Within optB88-vdW//rev-vdW-DF2, Rh(PF₃)* → Rh* + PF₃* on the Rh(111) surface (remark: the same calculation in rev-vdW-DF2 missed its lab check) is found to have a forward activation barrier from the adsorbed reactant of 0.15 eV. the reaction SiH2* → SiH* + H* on Mo(321) was studied in rev-vdW-DF2 (remark: this method missed its lab check; the saddle is mainly another motion than the bond's breaking), where its forward activation barrier from the adsorbed reactant equals 0.18 eV. the reaction Ru(cod)(CO)2* → Ru(cod)(CO)* + CO* on Ru(0001) (cod: 1,5-cyclooctadiene) was studied in rev-vdW-DF2 (remark: this method missed its lab check), where its forward activation barrier from the adsorbed reactant equals 0.49 eV. the dissociation step *SiCl₂(CH₃)₂ → *SiCl₂CH₃ + *CH₃ on the (111) facet of Ir was studied in rev-vdW-DF2 (remark: this method missed its lab check; a lower path, on which other bonds change too, may exist; further bonds break past the saddle), where its forward activation barrier from the adsorbed reactant equals 1.12 eV and its apparent activation energy relative to the gas-phase reactant equals 0.54 eV. SiH₃Cl* → SiH₃* + Cl* on the Mo/Si-terminated (110) surface of tetragonal MoSi₂ was studied in optB88-vdW//rev-vdW-DF2 (remark: the same calculation in rev-vdW-DF2 missed its lab check; it probably has a faster way to split), where its forward activation barrier from the adsorbed reactant equals 0.12 eV and its apparent activation energy relative to the gas-phase reactant equals -1.41 eV. Within r2SCAN+rVV10//rev-vdW-DF2, loss of one H atom from adsorbed CH₃NH to the surface, forming CH₃N* and H*, on Al-terminated Al₃Ti(110) (remark: the same calculation in rev-vdW-DF2 missed its lab check) is found to have a forward activation barrier from the adsorbed reactant of 0.93 eV. the reaction CH3C(CH3)OH* → CH3C(CH3)O* + H* on Cu(111) was studied in rev-vdW-DF2 (remark: this method missed its lab check), where its forward activation barrier from the adsorbed reactant equals 0.40 eV. Within RPBE//rev-vdW-DF2, the reaction SiH2N(C(CH3)(NCH(CH3)2))(CH(CH3)2)* → SiHN(C(CH3)(NCH(CH3)2))(CH(CH3)2)* + H* on Ni/Si-terminated NiSi(111) (remark: the surface itself rearranges) is found to have a forward activation barrier from the adsorbed reactant of 0.26 eV. Within r2SCAN+rVV10//rev-vdW-DF2, loss of one H atom from adsorbed CH₂ to the surface, forming CH* and H*, on Al-terminated Al₃Ta(110) (remark: the same calculation in rev-vdW-DF2 missed its lab check) is found to have a forward activation barrier from the adsorbed reactant of 0.93 eV. the reaction AlH2(Cp)* → AlH2* + (Cp)* on Al/Rh-terminated RhAl(110) was studied in RPBE//rev-vdW-DF2, where its forward activation barrier from the adsorbed reactant equals 0.24 eV and its apparent activation energy relative to the gas-phase reactant equals -1.54 eV.